Calculated properties

VASP (PBE, rigid bands) run on CN|Si3|Br at +2% strain with 20×10¹² electrons per cm² finished: bandgap Stark shift = -54 meV
DFT-r2SCAN run on Br|Si3|CH3 at −1.2% strain with 9×10¹² electrons per cm² finished: bandgap Stark shift = 20 meV, V_gate = 0.838 V, capacitive equivalent thickness = 1.48 nm
Our DFT code (LDA, charged gate) run on H|Si1Ge1|F at +0.27% strain with 19.35×10¹² holes per cm² finished: bandgap Stark shift = -35 meV, capacitive equivalent thickness = 1.75 nm